| formula | space group | method | result |
|---|---|---|---|
| ZnIn3 | Pnma | r2SCAN | worst-axis ρ_0λ 11.2 ×10⁻¹⁶ Ω m² |
| Rh2BiSb (rhodium bismuth antimonide) | P21/c | r2SCAN | worst-axis ρ_0λ 22.3 ×10⁻¹⁶ Ω m² |
| Zr6RuN4 (zirconium ruthenium nitride) | Cmcm | r2SCAN | worst-axis ρ_0λ 30.7 ×10⁻¹⁶ Ω m² |
| Y3ZrSb4 (yttrium zirconium antimonide) | P2/c | r²SCAN+rVV10 | worst-axis ρ_0λ 29.0 ×10⁻¹⁶ Ω m² |
| LiV3Cl8 (lithium vanadium chloride) | R-3m | r²SCAN+U+rVV10 | worst-axis ρ_0λ 442 ×10⁻¹⁶ Ω m²; current spin polarisation P 100 % |
| intermetallic Re3Pd | P63/mmc | r2SCAN | worst-axis ρ_0λ 18.0 ×10⁻¹⁶ Ω m² |
| intermetallic Ca2RhAl | R3m | r²SCAN+rVV10 | worst-axis ρ_0λ 16.2 ×10⁻¹⁶ Ω m² |
| intermetallic Co2AuSn4 | R-3m | r2SCAN | worst-axis ρ_0λ 31.1 ×10⁻¹⁶ Ω m² |
| La5Pb3Se (lanthanum lead selenide) | P63/mcm | r2SCAN | worst-axis ρ_0λ 99.6 ×10⁻¹⁶ Ω m²; current spin polarisation P 85 % |
| intermetallic Zr8Pd3In | P4/mmm | r2SCAN | worst-axis ρ_0λ 25.9 ×10⁻¹⁶ Ω m² |
| intermetallic TiRh3Zn2 | P4/mmm | r2SCAN | worst-axis ρ_0λ 17.5 ×10⁻¹⁶ Ω m² |
| NbVIr6 | P-6m2 | r2SCAN | worst-axis ρ_0λ 15.2 ×10⁻¹⁶ Ω m² |